Computed values

Crystal & Symmetry & Method & Remark & Result \\
\hline
YP(100)/SrBiO₃(010) & - & r2SCAN+rVV10 & this method failed a lab check: work of separation & ideal work of separation 1.88 J m⁻² \\
MgS(100)/InP(100) & - & r2SCAN+rVV10 & - & ideal work of separation 0.447 J m⁻²; shortest nearest-neighbour distance across the interface 2.68 Å; interface dipole Δ -0.701 eV \\
ScSi(001)/Ir₂P(100), lattice match 2 & - & r2SCAN+rVV10 & - & ideal work of separation 5.17 J m⁻²; shortest nearest-neighbour distance across the interface 2.34 Å; work function of ScSi minus that of Ir₂P -1.51 eV \\
F-43m InSb(110) on P213 RuSi(110) & - & r2SCAN+rVV10 with HSE06 band edges & - & valence band offset ΔEv (positive if lower in RuSi) -0.338 eV; conduction band offset ΔEc (positive if lower in RuSi) -0.946 eV \\
AlP(111)A with an InSe(0001) [P6₃/mmc] overlayer & - & r2SCAN+rVV10 with HSE06 band edges & - & valence band offset ΔEv (positive if lower in AlP) -0.749 eV; conduction band offset ΔEc (positive if lower in AlP) -1.89 eV \\
PuGaSb₂ & C222₁ & r2SCAN & - & cell volume per atom 26.1 A^3/atom \\
AgInTe₂(001) with a hexagonal BN(0001) overlayer & - & r2SCAN+rVV10 with HSE06 band edges & - & valence band offset ΔEv (positive if lower in AgInTe₂) -1.19 eV; conduction band offset ΔEc (positive if lower in AgInTe₂) 3.53 eV \\
MgB₇(001) with a NaO(0001) overlayer & - & r2SCAN+rVV10 with HSE06 band edges & - & valence band offset ΔEv (positive if lower in MgB₇) -1.49 eV; conduction band offset ΔEc (positive if lower in MgB₇) 0.336 eV \\
NiSi3 on amorphous Al2O3 & - & r2SCAN & a learned potential made the glass; this method failed a lab check: effective work function on HfO₂ & effective gate work function φm,eff 4.02 eV \\
YB₂(101̄1)/Ti₃AlC₂(0001), lattice match 2 & - & r2SCAN+rVV10 & - & ideal work of separation 3.58 J m⁻²; shortest nearest-neighbour distance across the interface 2.24 Å; work function of YB₂ minus that of Ti₃AlC₂ -0.766 eV \\
amorphous MgZrO3 on GaN & - & r2SCAN & a learned potential made the glass & insulator density 4.39 g/cm^3; insulator's high-frequency relative permittivity ε∞ 3.79 \\
Fddd Sc2Te3(001) on Pm-3m BaSnO3(110) & - & r2SCAN+rVV10 with HSE06 band edges & - & valence band offset ΔEv (positive if lower in BaSnO₃) 3.38 eV; conduction band offset ΔEc (positive if lower in BaSnO₃) 1.12 eV \\
GaAs(100) with a CuScO₂(112̄0) overlayer & - & r2SCAN+rVV10 with HSE06 band edges & - & valence band offset ΔEv (positive if lower in GaAs) -1.85 eV; conduction band offset ΔEc (positive if lower in GaAs) 0.494 eV \\
PrHg(111)/PbO(100) & - & r2SCAN+rVV10 & this method failed a lab check: work of separation & ideal work of separation 0.774 J m⁻² \\
Mo(110) on a Sc₂Si₂O₇(111) (thortveitite structure) substrate & - & r2SCAN+rVV10 with HSE06 band edges & - & Schottky barrier height for electrons 2.03 eV \\
Pmmn Cu3Sn(001) on I4/mmm Pt2Si(112) & - & r2SCAN+rVV10 & - & ideal work of separation 2.50 J m⁻²; shortest nearest-neighbour distance across the interface 2.37 Å; work function of Cu₃Sn minus that of Pt₂Si -0.635 eV \\